When a surface Ti atom (bonded to 5 O, and to C of the adsorbate; 0.4 Å below the adsorbate-free surface's top heavy atom; one of 2 alike) beside the adsorbed product of the step AlMe2* → AlMe* + Me* (earlier: AlMe3 monomer dissociates at its bond to Me) on bare anatase TiO2(101) (coverage 0.86 per nm²) is calculated with PBEsol ΔSCF on r²SCAN+rVV10 geometries (remark: its lab check passed, but had no case like this; the product may have lower forms; less sure for a transition metal in a compound), the core-level Ti 2p3/2 binding-energy shift (relative to the substrate's own line) is -0.49 eV.
We ran PBEsol ΔSCF on r²SCAN+rVV10 geometries on a surface Ti atom (bonded to 3 N, and to F of the adsorbate; 0.7 Å above the adsorbate-free surface's top heavy atom) beside adsorbed atomic F on TiN(111) with a full NH adlayer extending the nitrogen sublattice (1.08 nm⁻² coverage) (remark: its lab check passed, but had no case like this; an idealized termination; a bond of the surface opens) and found that its core-level Ti 2p3/2 binding-energy shift (relative to the substrate's own line) is 0.93 eV.
We ran HSE06 ΔSCF on r²SCAN+rVV10 geometries on a Ti atom (in C9H21O3Ti; bonded to 3 O, and to O of the surface) of the adsorbed product of the step O-H* + Ti(OiPr)4 → O-Ti(OiPr)3* + iPrOH on hydroxylated wurtzite ZnO(10-10) with 3.0 terminal OH, 3.0 bridging OH and 3.0 H2O per nm² (0.75 nm⁻² coverage) (remark: not checked against measurements; the product may have lower forms; less sure, as electrons probably drifted into a level that the hole pulls down; less sure for a transition metal in a compound) and found that its core-level Ti 2p3/2 binding-energy shift (relative to Ti bonded to 4 O in gaseous Ti(OiPr)4) is -0.92 eV.
We ran PBEsol ΔSCF on r²SCAN+rVV10 geometries on a Ti atom (bonded to 4 N, and to Ge of the surface) of intact adsorbed Ti(NMe2)4 on clean Ge(100)-p(2×2) surface with asymmetric dimers (0.78 nm⁻² coverage) (remark: not checked against measurements; less sure, as electrons probably drifted into a level that the hole pulls down; less sure for a transition metal in a compound) and found that its core-level Ti 2p3/2 binding-energy shift (relative to Ti bonded to 4 N in gaseous Ti(NMe2)4) is -0.06 eV.
We ran r²SCAN ΔSCF on r²SCAN+rVV10 geometries on a Ti atom (in C6H18N3Ti; bonded to 3 N, and to F of the surface) of reacted Ti(NMe2)4 (split into C6H18FN3Ti (with F from the slab, with no bond to the surface) and C2H6N (on Si)) on Si(100)-(2×1), with one F on each dimer atom (coverage 0.85 per nm²) (remark: not checked against measurements; other products may be lower; less sure for a transition metal in a compound) and found that its core-level Ti 2p3/2 binding-energy shift (relative to Ti bonded to 4 N in gaseous Ti(NMe2)4) is 1.20 eV, its initial-state part of the Ti 2p3/2 shift (relative to Ti bonded to 4 N in gaseous Ti(NMe2)4) is 2.01 eV and its final-state (screening) part of the Ti 2p3/2 shift (relative to Ti bonded to 4 N in gaseous Ti(NMe2)4) is -0.81 eV.